| Crystal | Case | Theory | Remark | Result |
|---|---|---|---|---|
| an O vacancy near the interface of amorphous SiO2 on amorphous InGaZnO4 (model 2) | 1.2 Å into the amorphous InGaZnO4 from interface 1, total charge 0, reaction: the O vacancy + H2 → 2 H on its cations | r2SCAN | one path at one site in one model; not checked against measurements | formation energy of the initial state from the neutral site and gas-phase H2 0.15 eV; energy of the transition state with respect to the neutral site plus free H2 1.23 eV |
| vacant O site near the interface of (001)-oriented monoclinic HfO2 on amorphous SiO2 | 0.6 Å into the amorphous SiO2 from interface 1, total charge 0, reaction: the O vacancy + H2 → 2 H on its cations | RPBE | one path at one site in one model; not checked against measurements | formation energy of the initial state from the neutral site and gas-phase H2 2.19 eV; energy of the transition state with respect to the neutral site plus free H2 2.48 eV; ΔEFS vs. neutral site + H2(g) 0.71 eV |